Calculated properties

## Cu_Ni at the (101) twin boundary of MnP-type NiSi, one solute atom per 1.01 nm²
DFT (r2SCAN) results
remark: not checked against measurements
solute segregation energy to the energetically preferred site from a substitutional site in bulk NiSi (negative if bound): -0.51 eV